{"compound": "Fe8GeMn4Si3", "space_group": "R3m", "method": "DFT-PBE", "net spin moment [μ_B/atom]": 0.4}
{"compound": "Cr2KNaSe4", "space_group": "C2/m", "system": "ferromagnetically ordered", "method": "HSEsol", "calculated electronic band gap [eV]": 1.5}